{"compound": "YCuTe₂", "space_group": "No. 10", "method": "r2SCAN+rVV10", "remark": "another defect is cheaper", "ΔE for the lowest-energy site swap of two unlike atoms [eV]": 1.90}
{"compound": "MnNi₇", "space_group": "No. 225", "method": "r²SCAN", "ΔE for the lowest-energy site swap of two unlike atoms [eV]": -0.06}
{"compound": "KGdS2", "space_group": "R-3m", "method": "r²SCAN", "ΔE for the lowest-energy site swap of two unlike atoms [eV]": 2.34}
{"compound": "Mg₂IrAl₃", "space_group": "No. 194", "method": "r²SCAN", "ΔE for the lowest-energy site swap of two unlike atoms [eV]": 0.62}
{"compound": "As₂Te₂S", "space_group": "No. 166", "method": "HSE06+D3", "ΔE for the lowest-energy site swap of two unlike atoms [eV]": 0.61}
{"compound": "Fe3Co5", "space_group": "Cmmm", "method": "r²SCAN", "ΔE for the lowest-energy site swap of two unlike atoms [eV]": -0.03}
{"compound": "rock salt PbTe", "method": "r2SCAN+rVV10", "ΔE for the lowest-energy site swap of two unlike atoms [eV]": 2.87}
{"compound": "tetragonal TlInTe₂", "space_group": "No. 140", "method": "r2SCAN+rVV10", "ΔE for the lowest-energy site swap of two unlike atoms [eV]": 1.29}
{"compound": "Y6MoO12", "space_group": "R-3", "system": "elements: metals", "method": "r²SCAN", "ΔE for the lowest-energy site swap of two unlike atoms [eV]": 1.56}
{"compound": "K₂AuBi", "space_group": "No. 63", "method": "r²SCAN", "ΔE for the lowest-energy site swap of two unlike atoms [eV]": 0.96}
{"compound": "orthorhombic PtGe", "method": "r²SCAN", "ΔE for the lowest-energy site swap of two unlike atoms [eV]": 2.38}
{"compound": "Fe₄Ni₃", "space_group": "No. 2", "method": "r²SCAN", "ΔE for the lowest-energy site swap of two unlike atoms [eV]": -0.06}